RhSi (Pnma), Cd on Si's site | optB86b-vdW on r2SCAN geometries (remark: not checked against measurements) | dissolution energy of Cd with elemental bulk Cd and Si as reference states 2.56 eV
molybdenum phosphide MoP (No. 187), gold incorporated on the phosphorus sublattice (Au_P), chemical potentials bounded by the elemental phases or spontaneous vacancy formation, competing compounds not considered | RPBE on r2SCAN geometries (remark: not checked against measurements) | heat of solution of bulk gold at the Mo-rich limit 2.09 eV | heat of solution of bulk gold at the P-rich limit 3.34 eV
cubic ZrC (Fm-3m), substitutional Mn on the C site, element-rich limits at μ_i = μ_i(pure element) or where a vacancy formation energy reaches zero, other compounds neglected | optB86b-vdW on r2SCAN geometries (remark: not checked against measurements) | heat of solution of bulk manganese at the Zr-rich limit 4.69 eV | heat of solution of bulk manganese at the C-rich limit 5.88 eV
nickel silicide Ni₃Si (No. 221), potassium incorporated on the silicon sublattice (K_Si) | PBEsol on r2SCAN geometries (remark: not checked against measurements) | dissolution energy of K with elemental bulk K and Si as reference states 7.01 eV
non-crystalline GeS₂, one H2O molecule, lowest-energy site in one cell, centered 2.41 Å from the nearest atom of the pristine glass, shortest contact H–S 2.14 Å | r2SCAN+rVV10 (remark: not checked against measurements; a learned potential made the glass; bonds of the glass change) | gas insertion energy E_ins (w.r.t. the free gas, negative for binding) -0.67 eV | zero-point vibrational energy (ZPVE) correction to the solution energy 0.10 eV
an extra Sb atom in amorphous W64B20N16, relaxed from the largest voids, mean over sites | r2SCAN (remark: not checked against measurements; a learned potential made the glass; the glass settled further at some sites) | E_sol (ref. bulk Sb) 2.43 eV
non-crystalline TiSi₂O₆, one HCl molecule, lowest-energy site in one cell, centered 2.46 Å from the nearest atom of the pristine glass, shortest contact H–O 1.63 Å | r2SCAN on r2SCAN+rVV10 geometries (remark: not checked against measurements; a learned potential made the glass; for the intact gas, which may also react with the glass) | gas insertion energy E_ins (w.r.t. the free gas, negative for binding) 0.02 eV
niobium nitride Nb₂N (No. 162), tantalum interstitial (Taᵢ) | PBEsol on r2SCAN geometries (remark: not checked against measurements; a lower, disordered structure isn't counted; it pushes an atom of Nb off its site) | dissolution energy of Ta, referenced to bulk Ta 7.83 eV
MoC (P-6m2), Ir on C's site | PBEsol on r2SCAN geometries (remark: not checked against measurements; may not be converged with the cell's size) | heat of solution of iridium (references: bulk Ir, diamond-phase carbon) 7.01 eV
MoSi2 (I4/mmm), interstitial Be | optB86b-vdW on r2SCAN geometries (remark: not checked against measurements; may not be converged with the cell's size) | dissolution energy of Be, referenced to bulk Be 1.92 eV
an extra Ag atom in hydrogenated amorphous silicon nitride (SiN:H) with 20% H, charge 0, mean over cells' lowest sites | HSE06 on r2SCAN geometries (remark: not checked against measurements; the glass is a bond-switching model; the glass settled further in some cells) | solution energy referenced to the isolated Ag atom -0.15 eV
amorphous As2Se3, one NO molecule, at one cell's lowest site, centred 3.03 Å from the nearest atom of the undisturbed glass, closest contact N to As 2.83 Å | rev-vdW-DF2 on r2SCAN+rVV10 geometries (remark: not checked against measurements; a learned potential made the glass; the search can miss sites where the gas takes an electron or reacts) | gas insertion energy E_ins (w.r.t. the free gas, negative for binding) -0.37 eV
Sb interstitial in a-Ru₈₀P₂₀, atom relaxed after insertion at the largest voids, unweighted mean over sites | r2SCAN (remark: not checked against measurements; a learned potential made the glass) | E_sol (ref. bulk Sb) 0.99 eV
Ta2C (P-3m1), Os on C's site, rich limits set by the pure elements or spontaneous vacancies, ignoring other compounds | PBEsol on r2SCAN geometries (remark: not checked against measurements) | heat of solution of bulk osmium at the Ta-rich limit 5.65 eV | heat of solution of bulk osmium at the C-rich limit 7.65 eV
an extra W atom in organosilicate glass (SiCOH) with one methyl group to three Si, charge 0, mean over cells' lowest sites | r2SCAN (remark: not checked against measurements; the glass is a bond-switching model) | E_sol (ref. bulk W) 5.20 eV | solution energy referenced to the isolated W atom -2.72 eV
extra cobalt atom in phosphosilicate glass with a 1:8 P-to-Si ratio, charge +2, Fermi level at the gap centre, ⟨lowest-energy site⟩ averaged over the simulation cells | HSE06 on r2SCAN geometries (remark: not checked against measurements; the glass is a bond-switching model) | solution energy referenced to the isolated Co atom -1.87 eV
Nb-Al compound NbAl₃ (No. 139), iron incorporated on the niobium sublattice (Fe_Nb), chemical potentials bounded by the elemental phases or spontaneous vacancy formation, competing compounds not considered | RPBE on r2SCAN geometries (remark: not checked against measurements) | heat of solution of bulk iron at the Nb-rich limit 1.35 eV | heat of solution of bulk iron at the Al-rich limit -0.32 eV
palladium silicide Pd₂Si (No. 189), He bound to the Pd vacancy, vacancy-trapped He, energetically preferred among inequivalent Pd sites, 5 Si and 12 Pd nearest neighbours, vacancy creation counted, relative to He gas, extracted Pd to the pure element | r2SCAN+rVV10 on rescaled r2SCAN geometries (remark: not checked against measurements) | E_sol (no ZPE) 2.54 eV | heat of solution with the ZPE correction calculated in r2SCAN 2.62 eV
an extra Sn atom in amorphous ZrB2, relaxed from the largest voids, mean over sites | RPBE on r2SCAN geometries (remark: not checked against measurements; a learned potential made the glass) | E_sol (ref. bulk Sn) 1.95 eV
NbB2 (P6/mmm), Au on B's site | PBEsol on r2SCAN geometries (remark: not checked against measurements) | dissolution energy of Au with elemental bulk Au and B as reference states 4.29 eV
niobium nitride NbN (No. 187), gold incorporated on the niobium sublattice (Au_Nb), chemical potentials bounded by the elemental phases or spontaneous vacancy formation, competing compounds not considered | PBEsol on r2SCAN geometries (remark: not checked against measurements) | heat of solution of bulk gold at the Nb-rich limit 5.38 eV | heat of solution of bulk gold at the N-rich limit 2.71 eV
Nb (No. 229), substitutional silver atom (Ag_Nb) | PBEsol on r2SCAN geometries (remark: not checked against measurements) | dissolution energy of Ag, referenced to bulk Ag 0.41 eV
tungsten nitride WN (No. 221), bismuth incorporated on the tungsten sublattice (Bi_W), chemical potentials bounded by the elemental phases or spontaneous vacancy formation, competing compounds not considered | PBEsol on r2SCAN geometries (remark: not checked against measurements) | heat of solution of bulk bismuth at the W-rich limit 6.33 eV | heat of solution of bulk bismuth at the N-rich limit 5.24 eV
tantalum silicide TaSi₂ (No. 180), osmium incorporated on the silicon sublattice (Os_Si), chemical potentials bounded by the elemental phases or spontaneous vacancy formation, competing compounds not considered | optB86b-vdW on r2SCAN geometries (remark: not checked against measurements) | heat of solution of bulk osmium at the Ta-rich limit 1.21 eV | heat of solution of bulk osmium at the Si-rich limit 1.89 eV